[DFT-PBEsol] polar orthorhombic (Pca21) ZrO2 with Ca on 6.25% of the cation sites and Nb on 12.5% of the cation sites, stress-free, one quasi-random Zr26Nb4Ca2O64 cell (remark: not checked against measurements): a-axis lattice parameter = 5.254 Å, lattice parameter b = 5.042 Å, c-axis lattice parameter = 5.084 Å
[DFT (LDA)] polar orthorhombic (Pca21) HfO2 with Sr on 6.25% of the cation sites and W on 6.25% of the cation sites, 0 GPa, Hf28Sr2W2O64 quasirandom supercell, single configuration (remark: not checked against measurements): a-axis lattice parameter = 5.195 Å, lattice parameter b = 5.009 Å, c-axis lattice parameter = 5.029 Å
[DFT-PBEsol] rock salt ZnS with Mg on 25% of the cation sites, stress-free, one quasi-random Zn36Mg12S48 cell (remark: not checked against measurements): a-axis lattice parameter = 5.124 Å
[optB88-vdW] WSe2 in P6_3/mmc, 2H-type stacking: a-axis length = 3.328 Å, c-axis lattice parameter = 13.314 Å
[DFT-r2SCAN] zinc blende AlN with P on 4.17% of the anion sites, stress-free, Al48P2N46 cell (remark: not checked against measurements): a-axis lattice parameter = 4.415 Å
[DFT-HSE06] polar orthorhombic (Pca21) ZrO2 with Al on 3.12% of the cation sites and H on 1.56% of the anion sites, stress-free, one quasi-random Zr31AlO63H cell (remark: not checked against measurements): a-axis lattice parameter = 5.267 Å, lattice parameter b = 5.044 Å, c-axis lattice parameter = 5.065 Å
[DFT (LDA)] zinc and tungsten co-doped zinc blende GaN, 25 at.% Zn and 8.33 at.% W on the cation sublattice, 0 GPa, Ga32Zn12W4N48 quasirandom supercell, single configuration (remark: not checked against measurements): a-axis lattice parameter = 4.499 Å
[DFT-r2SCAN] beryllium and zirconium co-doped zinc blende GaN, 4.17 at.% Be and 4.17 at.% Zr on the cation sublattice, 0 GPa, Ga44Be2Zr2N48 quasirandom supercell, single configuration (remark: not checked against measurements): a-axis lattice parameter = 4.501 Å
[DFT (LDA)] perovskite-type BaTiO3 co-doped on the Ba sublattice with 1 La and 1 Li per 8 formula units, lowest-energy configuration found, zero stress, space group P4mm, pseudocubic axes with a ≤ b ≤ c (remark: not checked against measurements): cell length a = 3.901 Å, b = 3.901 Å, c-axis lattice constant = 3.965 Å, formula-unit volume = 60.33 Å3, mean angle subtended at a shared anion by adjacent octahedral cations = 172.6 degrees
[DFT-PBEsol] perovskite BaTiO3 with 1 La for Ba and 1 Ga for Ti in 8 formula units, one quasi-random cell, stress-free, space group R3m, pseudocubic axes a ≤ b ≤ c (remark: not checked against measurements): cell length a = 3.970 Å, b = 3.970 Å, c-axis lattice constant = 3.970 Å, formula-unit volume = 62.58 Å3, mean angle subtended at a shared anion by adjacent octahedral cations = 173.8 degrees, maximum angular distortion of the unit cell from 90° = 0.1 degrees
[DFT-r2SCAN] Zn0.67Mg0.33O in the flat-layer P6_3/mmc-type hexagonal structure (planarity imposed), cation sites 2.08% occupied by Ce and 2.08% vacant for charge neutrality, 0 GPa, Zn30Mg16CeO48 quasirandom supercell, single configuration (remark: not checked against measurements): a-axis lattice parameter = 3.463 Å, c-axis lattice parameter = 4.373 Å
[DFT-r2SCAN] layered hexagonal (held flat) ZnS with Ca on 33.3% of the cation sites, stress-free, one quasi-random Zn32Ca16S48 cell (remark: not checked against measurements): a-axis lattice parameter = 4.230 Å, c-axis lattice parameter = 5.763 Å
[DFT-PBEsol] (Mg, Si) co-doped layered hexagonal GaN with 8.33% Mg and 8.33% Si on the cation sites, layers held flat, in-plane lattice fixed to that of wurtzite (0001) at -2% biaxial strain, one Ga40Mg4Si4N48 special quasirandom structure (remark: not checked against measurements): a-axis lattice parameter = 3.112 Å, c-axis lattice parameter = 5.318 Å
[r2SCAN+rVV10] 8-formula-unit SrZrO3 perovskite supercell with 1 Ta substituted for Zr and 1 N for O, lowest-energy config. found, stress = 0, SG P1, pseudocubic a ≤ b ≤ c (remark: not checked against measurements): cell length a = 4.076 Å, b = 4.083 Å, c-axis lattice constant = 4.115 Å, formula-unit volume = 68.49 Å3, mean angle subtended at a shared anion by adjacent octahedral cations = 156.9 degrees, maximum angular distortion of the unit cell from 90° = 0.3 degrees
[DFT-PBEsol] Zn0.67Mg0.33O in the flat-layer P6_3/mmc-type hexagonal structure (planarity imposed), cation sites 4.17% occupied by Ce and 4.17% vacant for charge neutrality, 0 GPa, Zn28Mg16Ce2O48 quasirandom supercell, single configuration (remark: not checked against measurements): a-axis lattice parameter = 3.467 Å, c-axis lattice parameter = 4.414 Å
[DFT-PBEsol] (Li, Ti) co-doped layered hexagonal AlN with 8.33% Li and 16.7% Ti on the cation sites, layers held flat, 0 GPa, Al36Ti8Li4N48 quasirandom supercell, single configuration (remark: not checked against measurements): a-axis lattice parameter = 3.349 Å, c-axis lattice parameter = 4.132 Å
[DFT-PBEsol] layered hexagonal (held flat) AlN with Mg on 8.33% of the cation sites and Si on 8.33% of the cation sites, clamped to the wurtzite phase's (0001) plane at +1% biaxial strain, one quasi-random Al40Mg4Si4N48 cell (remark: not checked against measurements): a-axis lattice parameter = 3.150 Å, c-axis lattice parameter = 4.351 Å
[DFT (LDA)] (Zn, Ti) co-doped layered hexagonal AlN with 16.7% Zn and 16.7% Ti on the cation sites, layers held flat, in-plane lattice fixed to that of wurtzite (0001) at +1% biaxial strain, one Al32Zn8Ti8N48 special quasirandom structure (remark: not checked against measurements): a-axis lattice parameter = 3.174 Å, c-axis lattice parameter = 4.403 Å
[DFT-HSE06] Pca2₁ HfO2 with 3.12% Al on cation sites and 1.56% H on anion sites, 0 GPa, Hf31AlO63H quasirandom supercell, single configuration (remark: not checked against measurements): a-axis lattice parameter = 5.244 Å, lattice parameter b = 5.020 Å, c-axis lattice parameter = 5.044 Å
[DFT-r2SCAN] magnesium and germanium co-doped zinc blende AlN, 16.7 at.% Mg and 16.7 at.% Ge on the cation sublattice, 0 GPa, Al32Mg8Ge8N48 quasirandom supercell, single configuration (remark: not checked against measurements): a-axis lattice parameter = 4.431 Å
[DFT-r2SCAN] VAl3 in I4/mmm, D022 structure: a-axis length = 3.742 Å, c-axis lattice parameter = 8.234 Å
[DFT (LDA)] layered hexagonal (held flat) GaN with Ca on 25% of the cation sites and Ge on 25% of the cation sites, stress-free, one quasi-random Ga24Ca12Ge12N48 cell (remark: not checked against measurements): a-axis lattice parameter = 3.462 Å, c-axis lattice parameter = 4.582 Å
[DFT-r2SCAN] TaN in P-62m, ε phase: a-axis length = 5.201 Å, c-axis lattice parameter = 2.909 Å; vs expt.: a = 5.191, c = 2.906 Å (ε, hexagonal)
[DFT-r2SCAN] magnesium-doped cubic rocksalt GaN (18.8% of cation sites) with a compensating nitrogen deficiency of 6.25% of the N sites, 0 GPa, Ga39Mg9N45 quasirandom supercell, single configuration (remark: not checked against measurements): a-axis lattice parameter = 4.267 Å